DFT results

| crystal | space group | case | functional | remark | result |
|---|---|---|---|---|---|
| hexagonal Al3 Nb2 Pd1(10-10) slab | No. 194 | thickness t = 4.5 Å | mTASK | - | density of states within about 0.2 eV of the Fermi energy 0.695 states/eV per atom |
| tetragonal Bi2 Hg1 Sn2 | No. 127 | - | HSEsol+SOC | doubtful | density of states within about 0.2 eV of the Fermi energy 0.402 states/eV per atom |
| Ag3 Ba1 In1 | - | thin film exposing the (100) face, ~8 Å thick, outermost Ag replaced by Zn | r2SCAN | - | density of states within about 0.2 eV of the Fermi energy 0.664 states/eV per atom |
| tetragonal Au2 Mg1 Sc2(1 0 0) slab | No. 127 | thickness t = 19.1 Å | PBEsol | doubtful: the cells may differ in a second way, such as a distortion that only some of them made, so their differences needn't come from the stated change | density of states within about 0.2 eV of the Fermi energy 0.749 states/eV per atom |
| cubic Mo3 Ta1(1 1 0) slab | No. 225 | thickness t = 11.2 Å | r2SCAN | - | density of states within about 0.2 eV of the Fermi energy 0.707 states/eV per atom |
| rhombohedral Mg1 Pd4 Sc1 Sn2 | No. 166 | - | r2SCAN+SOC | - | density of states within about 0.2 eV of the Fermi energy 0.413 states/eV per atom |
| orthorhombic Al5 Mo1 Ru6(0 0 1) slab | No. 71 | thickness t = 12.7 Å | vdW-DF3-opt2 | - | density of states within about 0.2 eV of the Fermi energy 0.656 states/eV per atom |
| monoclinic Ag5 Au6 Sn1(0 1 0) slab | No. 12 | thickness t = 4.4 Å | r2SCAN | doubtful | density of states within about 0.2 eV of the Fermi energy 0.376 states/eV per atom |
| HfPd2Cu | I4/mmm | - | vdW-DF3-opt1 | - | density of states within about 0.2 eV of the Fermi energy 0.372 states/eV per atom; Fermi-surface average of v_F 5.444 10⁵ m/s |
| tetragonal Al4 La1 Nb2 | No. 139 | - | SG4 | - | density of states within about 0.2 eV of the Fermi energy 0.844 states/eV per atom |
| hexagonal Al1 Cu1 Lu1(10-10) slab | No. 189 | thickness t = 12.1 Å | PBEsol | doubtful | density of states within about 0.2 eV of the Fermi energy 0.569 states/eV per atom |
| LaYCu2Si2 | P-3m1 | (11-20) surface, 6.2 Å film | r2SCAN+D3(BJ)-ATM | doubtful: the cells may differ in a second way, such as a distortion that only some of them made, so their differences needn't come from the stated change | density of states within about 0.2 eV of the Fermi energy 0.740 states/eV per atom |
| BaAg2Sb2 | P4/nmm | (110) surface, 7.2 Å film | MS0 | - | density of states within about 0.2 eV of the Fermi energy 0.547 states/eV per atom |
| hexagonal Ni3 Ru5(11-20) slab | No. 187 | thickness t = 6.6 Å | HSE06 | - | density of states within about 0.2 eV of the Fermi energy 0.951 states/eV per atom |
| monoclinic Au1 In6 Pd5(0 0 1) slab | No. 10 | thickness t = 14.0 Å | r2SCAN | - | density of states within about 0.2 eV of the Fermi energy 0.327 states/eV per atom |
| Ca2 Cu1 Fe1 O3 S1 | - | thin film exposing the (100) face, with a thickness of about 8 Å | PBEsol | - | density of states within about 0.2 eV of the Fermi energy 0.275 states/eV per atom; spin polarisation near the Fermi level -49.90 %; largest local magnetic moment (spin contribution) 3.493 μB |